Computed values

PET-OMAD-S (machine-learned potential) gives Pb2ScTaS6 (Pmma) a highest zone-center phonon frequency of the computed cell of 415.1 1/cm and a ΔE relative to the C2/m configuration of 11.07 meV atom⁻¹.
PET-OMAD-S (machine-learned potential) predicts that cubic tin (Pm-3m, #221) has a highest zone-center phonon frequency of the computed cell of 120.2 1/cm.